Simulation summary

- VHfTaSe6 (R3), sheet, 2 layers: PBE+D3(BJ) electron work function 5.1 eV
- FeB-type hafnium monosilicide (010) (Pnma), 3.8 Å thin film: PET-MAD-S 1.6 (machine-learned potential) specific surface energy 2.0 J/m²
- InGa2PAs2 (100) (I-4m2), 4.0 Å thin film: DFT-PBE E_vac − E_CBM 3.8 eV
- ordered W0.5Mo0.5SiC2 (P3m1), V_Si^× (site 2 of 2), 32-site supercell, all Δμ = 0 relative to the elemental phases: DFT (LDA) (remark: doubtful: it includes the strain energy of another functional's geometry) defect formation energy 6.7 eV
- SnGe2SeTe2 (11-20) (P3m1), 8.3 Å thin film: DFT (LDA) ionization potential 4.8 eV
- ScSbSeTe2 (R3m): PET-OMAD-S+D3(BJ) (machine-learned potential) mean atomic volume 26 Å3/atom
- BaNCSCl (010) (P21/m), 9.1 Å thin film: PBE0@PBE theoretical bandgap 5.9 eV
- La3Se2S (Immm): DFT-PBE ρ 6.129 g/cm3, average distance from each atom to its closest neighbor 2.976 angstrom, lattice parameter a 4.253 angstrom, b lattice parameter 6.033 angstrom, c 12.82 angstrom, mean S–neighbor distance (6 nearest neighbors) 2.960 angstrom
- Ge5C (I-4m2), Al_C, 1/5 substitution: PET-MAD-S 1.6 (machine-learned potential) substitution energy E_sub -2.8 eV
- ordered AlP0.75As0.25 (Cm), V_Al^× (site 2 of 4), 32-site supercell, all Δμ = 0 relative to the elemental phases: DFT-PBEsol defect formation energy 5.2 eV
- K4ZnAsP (R3m): MACE-MPA-0 (machine-learned potential) bulk modulus B0 15 GPa
- ordered In0.25Al0.75N (P3m1): DFT-PBEsol lattice parameter a 3.206 angstrom, c 10.46 angstrom